crystal & symmetry & system & method & remark & result \\
\hline
Ti$_2$Pt$_3$Se$_{10}$ (titanium platinum selenide) & C2/m & two-dimensional crystal, thickness 1 layer & DFT-LDA & - & theoretical minimum vertical band gap 0.194 eV \\
Sc$_2$GaAlN$_4$ (scandium gallium aluminum nitride) & C2/m & (0 1 0)-oriented surface, 4.6 Å thin film & HSE & - & theoretical minimum vertical band gap 1.570 eV \\
Mg2SeTe & R3m & (11-20) surface, 6.6 Å film & revTPSS & - & theoretical minimum vertical band gap 2.568 eV \\
Ba2Au2Sn & Immm & (100) surface, 4.8 Å film & DFT-LDA & doubtful: the gap is so narrow that the bands may be crossed or inverted & theoretical minimum vertical band gap 0.235 eV \\
Hf$_4$ZrSe$_{10}$ (hafnium zirconium selenide) & C2/m & two-dimensional crystal, 2 ML & r²SCAN+D3(BJ)-ATM & - & theoretical minimum vertical band gap 1.308 eV \\
LuAgTe$_2$ (lutetium silver telluride) & P$\bar{4}$2$_1$m & (1 0 0)-oriented surface, 10.3 Å thin film & r²SCAN & - & theoretical minimum vertical band gap 0.965 eV \\
NaMgCuF6 & P312 & (11-20) surface, 5.1 Å film & HISS & doubtful: the run may have ended in a false, metastable or unconverged electronic or spin state & theoretical minimum vertical band gap 3.346 eV; maximum site-projected spin moment 0.075 μ_B \\
BeCdSSe & P3m1 & (11-20) surface, 5.7 Å film & HSE & - & theoretical minimum vertical band gap 3.122 eV \\
BeCdSe$_2$ (beryllium cadmium selenide) & Pmc2$_1$ & (1 1 0)-oriented surface, 13.5 Å thin film & HSE & - & theoretical minimum vertical band gap 2.764 eV \\
Ba$_2$TiS$_3$Se(0 1 0) & Immm & 4.9 Å thin film & HSE & - & theoretical minimum vertical band gap 2.300 eV \\
RuAsSe & P21/c & (100) surface, 11.2 Å film & HSE & - & theoretical minimum vertical band gap 0.890 eV \\
GeTe & P3m1 & two-dimensional crystal, 3 ML & HSE03+SOC & - & theoretical minimum vertical band gap 1.141 eV \\
SrTiF$_6$ (strontium titanium fluoride) & R$\bar{3}$m & (11$\bar{2}$0)-oriented surface, 10.7 Å thin film & GGA-PBEsol & - & theoretical minimum vertical band gap 4.281 eV \\
CsRbPdSe2 & Imm2 & (100) surface, 11.5 Å film & HSE & - & theoretical minimum vertical band gap 0.944 eV \\
LaVO4 & I41/a & (001) surface, 14.8 Å film & HSE & - & theoretical minimum vertical band gap 4.620 eV \\
LaInO$_3$ (lanthanum indium oxide) & P2$_1$/m & (0 1 0)-oriented surface, 8.2 Å thin film & HSE & - & theoretical minimum vertical band gap 3.979 eV \\